Ag2CdSiSe2S2 (C2)
functional: HSE06 with spin-orbit coupling where it matters, averaged at 300 K, over all directions
average effective mass of holes with the HSE06 hybrid functional: 1.01 mₑ

Er<sub>2</sub>Fe<sub>3</sub>Al intermetallic (R-3m)
functional: r2SCAN+DMFT at 600 K with a fixed double counting
relative change in resistivity for a tenfold reduction in the assumed scattering rate: 16 %
paramagnetic-state electron thermal conductivity at 600 K from dynamical mean-field theory: 13.7 W/(m·K)